DFT results

At the LAK level, D019 Ir<sub>3</sub>W [P6<sub>3</sub>/mmc, #194] (at the r2SCAN equilibrium geometry) shows an average Fermi velocity of 5.37 ×10⁵ m/s.
At the r²SCAN ΔSCF on r²SCAN+rVV10 geometries level, a surface Cu atom (bonded to 9 Cu, and to O of the adsorbate; 0.1 Å above the adsorbate-free surface's top heavy atom; one of 2 alike) beside intact adsorbed Hf(OMe)4 on pristine Cu(111) (coverage = 1.14/nm2) (remark: its lab check passed, but had no case like this) shows an E<sub>B</sub>(Cu 2p3/2) (E<sub>F</sub> = 0, calibrated to one experimental line) of 932.40 eV, a ΔE<sub>B</sub>(Cu 2p3/2) relative to the substrate line of -0.40 eV, an initial-state Cu 2p3/2 chemical shift referenced to the substrate signal of -0.26 eV and a screening component of the substrate-referenced copper 2p3/2 binding-energy shift of -0.14 eV.
According to PBEsol (partly with r²SCAN force constants) + T-matrix and Boltzmann transport, Ti<sub>Al</sub> in aluminium nitride (AlN) (q = +1, defect density 1×10²⁰ cm⁻³, without phonon-carrier scattering, orientational average) (remark: the same calculation in r2SCAN missed its lab check on dopants that give free carriers; the defect's scattering is probably a little low) has a LTC at room temperature with the defect modelled solely by changes in interatomic force constants of 264 W m-1 K-1.
According to r2SCAN meta-GGA, an O atom (neighbours Ga at 1.87 Å (which has 3 O), Ga at 1.88 Å (4 O), In at 2.16 Å (5 O); 2.95 Å from the defect) at an O vacancy holding one H (charge 0; as H on metal; the missing O was bonded to 3 Ga; nearest metals Ga at 1.9 Å, Ga at 1.9 Å, Ga at 2.5 Å, Ga at 3.3 Å and Ga at 3.3 Å) in amorphous In-Ga-Zn-O (In:Ga:Zn = 1:3:2) (remark: a learned potential made the glass; this form is never the stable one in HSE06) has a N<sub>s</sub>↑ − N<sub>s</sub>↓ in the atom's PAW sphere of 0.009 electrons and an atomic p spin population (PAW sphere) of 0.084 electrons.